Task: estimate the vdW-DF3-opt2 result for rock-salt HfN (Fm-3m) (+5.4% shear strain between [001] and [110]).
Answer: lowest optical phonon at the zone centre (negative if imaginary) 490.9 cm⁻¹

Q: What does PET-OMAD-S (machine-learned potential) give for In4AlN2As3 (#160) (at the lattice parameters of Ga4AlN2As3)?
A: The lowest optical phonon at the zone centre (negative if imaginary) is -54.04 cm⁻¹.

Task: estimate the HSE06 result for CaY2InN (P4/mmm).
Answer: lowest optical phonon at the zone centre (negative if imaginary) 107.1 cm⁻¹

Q: What does HSE06 give for KSrNb2O6 (#123)?
A: The lowest optical phonon at the zone centre (negative if imaginary) is 104.0 cm⁻¹.

Q: What does PBEsol give for tetragonal copper nitroprusside (FeCuC5N6O) ((001) plane strained biaxially by +1.2%)?
A: The lowest optical phonon at the zone centre (negative if imaginary) is 15.74 cm⁻¹.

Q: What does r2SCAN+D3(BJ) give for AsN2F5 (Immm)?
A: The lowest optical phonon at the zone centre (negative if imaginary) is -83.78 cm⁻¹.

Q: What does HSE06+D3(BJ) give for Ti3S3Se2Te (#146) (at the lattice parameters of Hf3S3Se2Te)?
A: The lowest optical phonon at the zone centre (negative if imaginary) is 88.89 cm⁻¹.

Task: estimate the PBEsol result for PdNiAuIn (#47) ((001) plane strained biaxially by -1%).
Answer: lowest optical phonon at the zone centre (negative if imaginary) 91.69 cm⁻¹

Task: estimate the PBEsol result for WRu2Ni (#123) (at the lattice parameters of NbRu2Ni).
Answer: lowest optical phonon at the zone centre (negative if imaginary) 99.55 cm⁻¹

Task: estimate the PET-MAD-S 1.6+D3(BJ) (machine-learned potential) result for CsRbLi4AsP (Pmm2).
Answer: lowest optical phonon at the zone centre (negative if imaginary) 53.09 cm⁻¹

Q: What does r2SCAN give for Cs2SeF2Cl4 (#139) (+0.75% axial strain in the [110] direction)?
A: The lowest optical phonon at the zone centre (negative if imaginary) is -28.37 cm⁻¹, the mean electronic relative permittivity is 2.870 and the long-wavelength refractive index (mean over directions) is 1.694.

Task: estimate the PBEsol result for SrPbSn2O6 (#44).
Answer: lowest optical phonon at the zone centre (negative if imaginary) 51.50 cm⁻¹, mean electronic relative permittivity 5.372 and long-wavelength refractive index (mean over directions) 2.318

Task: estimate the r2SCAN result for NaRb2TlF6 (R-3) (-2.25% biaxial strain in the (0001) plane, other dimensions held).
Answer: lowest optical phonon at the zone centre (negative if imaginary) -32.46 cm⁻¹, mean electronic relative permittivity 2.228, long-wavelength refractive index (mean over directions) 1.493 and birefringence (extraordinary less ordinary index) 0.000

Task: estimate the BEEF-vdW result for WSSe (R3m) (+1.5% biaxial strain in the (0001) plane).
Answer: lowest optical phonon at the zone centre (negative if imaginary) 192.4 cm⁻¹

Q: What does PBEsol give for LiNbO2 (P63/mmc) (-3% uniaxial strain along [11-20])?
A: The lowest optical phonon at the zone centre (negative if imaginary) is 69.29 cm⁻¹, the mean electronic relative permittivity is 8.479 and the long-wavelength refractive index (mean over directions) is 2.912.

Task: estimate the PBEsol result for CuSbSiTe4 (I-4).
Answer: lowest optical phonon at the zone centre (negative if imaginary) 40.57 cm⁻¹

Task: estimate the HSE06 result for Ti2V3Cr (#166).
Answer: lowest optical phonon at the zone centre (negative if imaginary) 111.6 cm⁻¹

Q: What does PET-MAD-S 1.6 (machine-learned potential) give for BaTiN2 (#122)?
A: The lowest optical phonon at the zone centre (negative if imaginary) is 86.38 cm⁻¹.

Q: What does PBEsol give for Si3GeSn2 (#119)?
A: The lowest optical phonon at the zone centre (negative if imaginary) is 60.35 cm⁻¹.

Q: What does PBEsol give for IrCuZnAl (#119)?
A: The lowest optical phonon at the zone centre (negative if imaginary) is 104.0 cm⁻¹.

Task: estimate the r2SCAN+D3(BJ) result for Sn3TeSe5 (#156).
Answer: lowest optical phonon at the zone centre (negative if imaginary) 17.29 cm⁻¹

Task: estimate the PBEsol result for TaIrRhIn (#119).
Answer: lowest optical phonon at the zone centre (negative if imaginary) 90.22 cm⁻¹, resistivity from phonons at 300 K (in the basal plane) 91.42 μΩ cm, resistivity from phonons at 300 K (along c) 16.24 μΩ cm, electron-phonon coupling constant λ 0.242 and electrons' mean free path at 300 K 9.396 nm

Q: What does r2SCAN give for ordered MgSe0.125S0.125Te0.75 (#6) (-1% axial strain in the [010] direction)?
A: The lowest optical phonon at the zone centre (negative if imaginary) is 42.50 cm⁻¹.

Task: estimate the r2SCAN result for V4Mo (#166) (pressure: 12 GPa).
Answer: lowest optical phonon at the zone centre (negative if imaginary) 222.0 cm⁻¹